With GGA-PBE, we obtain for Ga6AlInP8 (Pm) (-1.6% uniaxial strain along [010]) a unit cell dimension a of 6.838 Å, a b-axis length of 3.870 Å, a c-axis lattice parameter of 13.07 Å, a volumetric mass density of 3.934 g cm⁻³, a mean distance to the closest neighbouring atom of 2.383 Å and a shortest In nearest-neighbour distance of 2.498 Å.

Calculations on HfZr2CN2 (No. 156) (-3% (11-20) biaxial strain) with GGA-PBE yield a unit cell dimension a of 3.211 Å, a c-axis lattice parameter of 7.745 Å, a volumetric mass density of 9.405 g cm⁻³, a mean distance to the closest neighbouring atom of 2.230 Å, a shortest Hf nearest-neighbour distance of 2.226 Å and a maximum first-shell bond length around hafnium of 2.313 Å.